Calculated properties

We ran r²SCAN on Ag at the Σ5 (310)[001] symmetric tilt grain boundary in bcc W (1.26 solute atoms per nm²) (remark: this method missed its lab check) and found that its segregation energy at the most stable site, relative to the most stable site in bulk W (negative = bound) is -0.87 eV.